* amorphous 10:1:1 indium-gallium-zinc oxide, In atom (bonded to 5 O; 3.43 Å from the defect) at interstitial H (charge +1; as a hydroxyl; nearest metals In at 2.6 Å, In at 2.7 Å, In at 2.8 Å, Ga at 3.0 Å and In at 3.2 Å): LAK on r2SCAN geometries (remark: such values missed their lab check, which had only other elements; a learned potential made the glass; the sign means little, as η is near 1) ¹¹⁵In quadrupolar coupling constant C_Q -188 MHz
* amorphous In-Zn oxide (In:Zn = 1:3), In atom (bonded to 5 O; to 6 O without the defect; 2.66 Å from the defect) at an O vacancy (charge +2; the missing O was bonded to 2 In and 2 Zn; nearest metals In at 2.2 Å, Zn at 2.5 Å, Zn at 2.5 Å, In at 2.7 Å and In at 3.2 Å): HSE06 on r2SCAN geometries (remark: such values missed their lab check, which had only other elements; a learned potential made the glass) ¹¹⁵In quadrupolar coupling constant C_Q -244 MHz
* amorphous In-Ga oxide (In:Ga = 1:1), In atom (with a share of the trapped electrons; neighbours O at 2.12, 2.32, 2.37, 2.42 and 2.51 Å; nearest metal In at 2.93 Å; 1.87 Å from the defect) at an O vacancy holding one H (charge -1; as H on metal; the missing O was bonded to 3 In; nearest metals In at 1.7 Å, In at 1.9 Å, In at 2.4 Å, Ga at 3.4 Å and In at 3.4 Å): r2SCAN (remark: such values missed their lab check, which had only other elements; a learned potential made the glass; metals trap two of the electrons, and in HSE06 such forms are almost never as stable as charge +1) ¹¹⁵In quadrupolar coupling constant C_Q -294 MHz, η (EFG) 0.30
* amorphous 1:2:1 indium-gallium-zinc oxide, In atom (bonded to 4 O; to 5 O without the defect; 3.68 Å from the defect) at interstitial H (charge +1; as a hydroxyl; nearest metals Ga at 2.5 Å, In at 2.7 Å, Zn at 2.7 Å, In at 2.9 Å and Ga at 2.9 Å): LAK on r2SCAN geometries (remark: such values missed their lab check, which had only other elements; a learned potential made the glass) ¹¹⁵In quadrupolar coupling constant C_Q 182 MHz
* amorphous In-Ga-Zn oxide (In:Ga:Zn = 4:1:1), In atom (bonded to 6 O; 3.61 Å from the defect) at an O vacancy holding two H (charge +2; as one H on metal and a hydroxyl; the missing O was bonded to 4 In; nearest metals In at 2.1 Å, In at 2.2 Å, In at 2.3 Å, In at 2.7 Å and In at 3.6 Å): HSE06 on r2SCAN geometries (remark: such values missed their lab check, which had only other elements; a learned potential made the glass; includes a lasting rearrangement of the glass) ¹¹⁵In quadrupolar coupling constant C_Q 190 MHz
* a-InGaO (In:Ga = 1:5), In atom (bonded to 6 O; 3.13 Å from the defect) at interstitial H (charge -1; as H on metal; nearest metals Ga at 1.6 Å, Ga at 2.0 Å, Ga at 2.4 Å, In at 3.1 Å and Ga at 3.2 Å): LAK on r2SCAN geometries (remark: such values missed their lab check, which had only other elements; a learned potential made the glass; usually not the lowest form at this charge) ¹¹⁵In quadrupolar coupling constant C_Q 138 MHz
* amorphous 3:1:1 indium-gallium-zinc oxide, In atom (bonded to 6 O; 3.39 Å from the defect) at an O vacancy (charge +2; the missing O was bonded to 4 In; nearest metals In at 2.4 Å, Ga at 2.4 Å, In at 2.6 Å, In at 2.7 Å and In at 2.7 Å): LAK on r2SCAN geometries (remark: such values missed their lab check, which had only other elements; a learned potential made the glass; the structure isn't a minimum in HSE06) ¹¹⁵In quadrupolar coupling constant C_Q 173 MHz
* amorphous In-Ga-Zn oxide (In:Ga:Zn = 2:1:1), In atom (bonded to 6 O at 2.08 to 2.60 Å), defect-free, quenched sample 2: r2SCAN with semicore states (remark: such values missed their lab check, which had only other elements; a learned potential made the glass) ¹¹⁵In quadrupolar coupling constant C_Q 107 MHz